BaPtAs (P-6m2) was studied in r²SCAN+rVV10, where its absorption cross section per unit volume of a small sphere in water from 400 to 700 nm equals 29 μm²/μm³ and its absorption cross section per unit volume of a small sphere in water from 700 to 1350 nm equals 4.9 μm²/μm³.

Within r2SCAN, Mg2ZnIn (Pmmm) is found to have an absorption cross section per unit volume of a small sphere in water from 400 to 700 nm of 6.7 μm²/μm³ and an absorption cross section per unit volume of a small sphere in water from 700 to 1350 nm of 1.9 μm²/μm³.

Ba3Co4Ge4 (I-43m) was studied in r2SCAN, where its absorption cross section per unit volume of a small sphere in water from 400 to 700 nm equals 19 μm²/μm³ and its absorption cross section per unit volume of a small sphere in water from 700 to 1350 nm equals 5.4 μm²/μm³.

TiVW (Imma) was studied in r2SCAN, where its absorption cross section per unit volume of a small sphere in water from 400 to 700 nm equals 10 μm²/μm³ and its absorption cross section per unit volume of a small sphere in water from 700 to 1350 nm equals 3.4 μm²/μm³.

Th4Ge3N2 (C2/m) was studied in r2SCAN, where its absorption cross section per unit volume of a small sphere in water from 400 to 700 nm equals 12 μm²/μm³ and its absorption cross section per unit volume of a small sphere in water from 700 to 1350 nm equals 4.5 μm²/μm³.

Within r2SCAN, Ni7Ge2Si (I4/mmm) is found to have an absorption cross section per unit volume of a small sphere in water from 400 to 700 nm of 21 μm²/μm³ and an absorption cross section per unit volume of a small sphere in water from 700 to 1350 nm of 3.9 μm²/μm³.

Within r2SCAN, Ba2Pt4SnSb3 (P-4m2) is found to have an absorption cross section per unit volume of a small sphere in water from 400 to 700 nm of 24 μm²/μm³ and an absorption cross section per unit volume of a small sphere in water from 700 to 1350 nm of 7.8 μm²/μm³.

Within r2SCAN, PdPt9In2 (P4/mmm) is found to have an absorption cross section per unit volume of a small sphere in water from 400 to 700 nm of 15 μm²/μm³ and an absorption cross section per unit volume of a small sphere in water from 700 to 1350 nm of 3.5 μm²/μm³.

SrCa4Ir (Immm) was studied in r2SCAN, where its absorption cross section per unit volume of a small sphere in water from 400 to 700 nm equals 49 μm²/μm³ and its absorption cross section per unit volume of a small sphere in water from 700 to 1350 nm equals 9.3 μm²/μm³.

Within r2SCAN, RhIrZnGe (F-43m) is found to have an absorption cross section per unit volume of a small sphere in water from 400 to 700 nm of 14 μm²/μm³ and an absorption cross section per unit volume of a small sphere in water from 700 to 1350 nm of 6.2 μm²/μm³.

Mg3Pd4Al2 (P-3m1) was studied in r2SCAN, where its absorption cross section per unit volume of a small sphere in water from 400 to 700 nm equals 34 μm²/μm³ and its absorption cross section per unit volume of a small sphere in water from 700 to 1350 nm equals 2.5 μm²/μm³.

Within r2SCAN, Hf3NiBe2Al3 (P-62m) is found to have an absorption cross section per unit volume of a small sphere in water from 400 to 700 nm of 13 μm²/μm³ and an absorption cross section per unit volume of a small sphere in water from 700 to 1350 nm of 3.8 μm²/μm³.